First-principles data

Calculations on Al/Al(111), single adatom at a B-type step with alternating Al and Si edge atoms with r2SCAN+rVV10 (remark: the added element's arrangement is assumed) yield a nearest-neighbor Si distance at the step foot of 2.62 angstrom and a magnitude of the Hirshfeld spin moment at the step's foot of 0.00 μ_B.
With harmonic transition-state theory on r2SCAN+rVV10//rev-vdW-DF2, we obtain for Mo(CO)₄(a) → Mo(CO)₃(a) + CO(a) at the Si-terminated MoSi₂(112) surface, tetragonal polymorph (remark: the same calculation in rev-vdW-DF2 missed its lab check on barriers) a decadic logarithm of the forward rate coefficient in s⁻¹ at 200 °C of 2.2, a decadic logarithm of the forward rate coefficient in s⁻¹ at 300 °C of 4.2, a decadic logarithm of the forward rate coefficient in s⁻¹ at 400 °C of 5.6 and a log10 of the backward rate constant in site⁻¹ s⁻¹ at 300 °C and unit coverages of 1.7.